Simulation summary

Q: What does PET-MAD-S 1.6 (machine-learned potential) give for AsBr₆Cs₂Li in P4/mmm?
A: The elastic constant C44 is 10.36 GPa.

Q: What does MACE-MPA-0+D3(BJ) (machine-learned potential) give for MgO₈Sn₇ in I4mm?
A: The elastic constant C44 is 18.51 GPa and the Poisson's ratio (Hill average) is 0.330.